{"formula": "XeF2 adsorbed on α-cristobalite SiO2(101) with 4.9 single silanols per nm²", "case": "coverage 0.61 per nm², intact", "xc": "RPBE-D3//r2SCAN+rVV10", "remark": "the same calculation in r2SCAN+rVV10 missed its lab check; at best metastable, as a reacted form is lower in r2SCAN+rVV10", "adsorption energy (negative if bound) [eV]": -0.44}
{"formula": "GaEt3 adsorbed on Si(100)-(2×1), with one OH and one H on each dimer, and every OH on the same side of the row", "case": "coverage 0.85 per nm², intact", "xc": "ωB97M-V//r2SCAN+rVV10", "remark": "not checked against measurements", "adsorption energy (negative if bound) [eV]": -1.09}
{"formula": "TiI4 on fluorinated α-Al2O3(0001) with 15.3 bridging F/nm²", "case": "coverage 0.73 per nm², intact", "xc": "ωB97M-V//r2SCAN+rVV10", "remark": "not checked against measurements", "adsorption energy (negative if bound) [eV]": -0.51}
{"formula": "3-hexyne adsorbed on Co(0001), with a full layer of H in fcc hollows", "case": "coverage 1.19 per nm², intact", "xc": "vdW-DF2", "remark": "not checked against measurements; at best metastable, as a reacted form is lower in r2SCAN+rVV10", "adsorption energy (negative if bound) [eV]": 0.34}
{"formula": "CH2ICHO on Ru(0001)", "xc": "optB88-vdW//rev-vdW-DF2", "remark": "the same calculation in rev-vdW-DF2 missed its lab check; some starts fell apart, so it may be short-lived", "adsorption energy E_ads (negative = bound) [eV]": -2.05, "energy of formation from H2O(g), CH4(g), HI(g) and H2(g) [eV]": 1.02}
{"formula": "SiMe2(NMe2)2 adsorbed on bare C54-TiSi2(001)", "case": "coverage 0.64 per nm², intact", "xc": "r2SCAN+rVV10", "remark": "not checked against measurements; the thin slab distorts; the surface is metastable, as it has a lower form", "adsorption energy (negative if bound) [eV]": -1.28}
{"formula": "CHCCHCHCCH adsorbed on Mo(111)", "xc": "RPBE//rev-vdW-DF2", "remark": "the same calculation in rev-vdW-DF2 missed its lab check", "adsorption energy E_ads (negative = bound) [eV]": -5.30, "formation energy referenced to gas-phase CH4 and H2 [eV]": 6.48}
{"formula": "N2H4 on Ni(111)", "xc": "optB88-vdW//rev-vdW-DF2", "remark": "the same calculation in rev-vdW-DF2 missed its lab check", "adsorption energy E_ads (negative = bound) [eV]": -1.28, "formation energy referenced to gas-phase NH3 and H2 [eV]": 0.61}
{"formula": "BCl3 on β-Si3N4(0001) (6.0 F/nm², 6.0 NH/nm²)", "case": "coverage 0.67 per nm², intact", "xc": "RPBE-D3//r2SCAN+rVV10", "remark": "not checked against measurements", "adsorption energy (negative if bound) [eV]": -0.32}
{"formula": "RhCp(CO)2 adsorbed on Rh(111) precovered with 3.8 NH per nm²", "case": "1.57 nm² cell", "xc": "r2SCAN+rVV10//rev-vdW-DF2", "remark": "the same calculation in rev-vdW-DF2 missed its lab check on clean surfaces; the slab's lower magnetic state isn't used", "adsorption energy E_ads (negative = bound) [eV]": -3.35}
{"formula": "SiHCl3 adsorbed on bare monoclinic ZrO2(-111)", "case": "coverage 0.75 per nm², intact", "xc": "ωB97M-V//r2SCAN+rVV10", "remark": "not checked against measurements; at best metastable, as a reacted form is lower in r2SCAN+rVV10", "adsorption energy (negative if bound) [eV]": -1.59}
{"formula": "aniline adsorbed on bare Cu2O(111)", "case": "coverage 0.81 per nm², intact", "xc": "RPBE-D3//r2SCAN+rVV10", "adsorption energy (negative if bound) [eV]": -1.81}
{"formula": "HCHO adsorbed on bare CoSi2(111), ending in a Si-Co-Si trilayer", "case": "coverage 0.91 per nm², intact", "xc": "r2SCAN+rVV10", "remark": "not checked against measurements", "adsorption energy (negative if bound) [eV]": -1.60}
{"formula": "NbCl5 on bare TiO2 anatase (101)", "case": "coverage 0.86 per nm², intact", "xc": "HSE06-D3//r2SCAN+rVV10", "remark": "not checked against measurements; at best metastable, as a reacted form is lower in r2SCAN+rVV10", "adsorption energy (negative if bound) [eV]": -2.34}
{"formula": "CH3CHNCH3 on the Sc/Si-terminated ScSi(010) surface (c < a < b setting)", "xc": "rev-vdW-DF2", "remark": "this method missed its lab check; the program warned about an electronic state", "adsorption energy E_ads (negative = bound) [eV]": -1.56, "reaction energy to form it from the gases CH4, NH3 and H2 [eV]": 1.89}
{"formula": "SiH3(NMe2) adsorbed on a free monolayer of WSe2", "case": "coverage 0.66 per nm², intact", "xc": "HSE06-D3//r2SCAN+rVV10", "remark": "not checked against measurements", "adsorption energy (negative if bound) [eV]": -0.68}
{"formula": "ClF3 adsorbed on 4H-SiC(0001), with one H on each top Si atom", "case": "coverage 1.02 per nm², intact", "xc": "RPBE-D3//r2SCAN+rVV10", "remark": "not checked against measurements; at best metastable, as a reacted form is lower in r2SCAN+rVV10", "adsorption energy (negative if bound) [eV]": -0.24}
{"formula": "GeMe4 adsorbed on bare Cu(111)", "case": "coverage 1.14 per nm², intact", "xc": "r2SCAN+rVV10", "remark": "this method missed its lab check", "adsorption energy (negative if bound) [eV]": -0.47}
{"formula": "adsorption structure of Si2H6 on bare, non-hydroxylated m-HfO2(-111)", "case": "coverage 0.76 per nm², intact", "xc": "HSE06-D3//r2SCAN+rVV10", "remark": "not checked against measurements; at best metastable, as a reacted form is lower in r2SCAN+rVV10", "adsorption energy (negative if bound) [eV]": -1.35}
{"formula": "SiH3OC(CH3)(CHC(CH3)(O)) adsorbed on Ir(211)", "xc": "RPBE//rev-vdW-DF2", "remark": "the same calculation in rev-vdW-DF2 missed its lab check; a lower, chelated state may have been missed; some starts fell apart, so it may be short-lived", "adsorption energy E_ads (negative = bound) [eV]": -1.03, "energy of formation from CH4(g), H2O(g), SiH4(g) and H2(g) [eV]": 5.18}
{"formula": "adsorbed PH3 on a-Si2N2O with coverages of 1.7 nm⁻² NH2, 3.4 nm⁻² OH and 3.4 nm⁻² NH", "case": "coverage 0.85 per nm², intact", "xc": "RPBE-D3//r2SCAN+rVV10", "remark": "not checked against measurements; one small patch, and a learned potential made the glass; the surface is metastable, as it has a lower form", "adsorption energy (negative if bound) [eV]": -0.31}
{"formula": "Al(hfac)(CH3)2 adsorbed on Al-terminated θ-CuAl2(001)", "case": "hfac: hexafluoroacetylacetonate", "xc": "rev-vdW-DF2", "remark": "this method missed its lab check", "adsorption energy E_ads (negative = bound) [eV]": -2.50, "ΔE_form, energy zero set by solid Al and CH4, H2O, HF and H2 gases [eV]": 6.66}
{"formula": "O adatom on a bare InP(110) slab", "case": "coverage 0.68 per nm²", "xc": "ωB97M-V//r2SCAN+rVV10", "remark": "the same calculation in r2SCAN+rVV10 missed its lab check", "adsorption energy (negative if bound) [eV]": -4.19, "adsorption energy relative to ½ O2 [eV]": -1.52}
{"formula": "GaMe3 adsorbed on W(110), with half a layer of O in threefold hollows (2×1)", "case": "coverage 0.88 per nm², intact", "xc": "r2SCAN+rVV10", "remark": "not checked against measurements; at best metastable, as a reacted form is lower in r2SCAN+rVV10", "adsorption energy (negative if bound) [eV]": -0.83}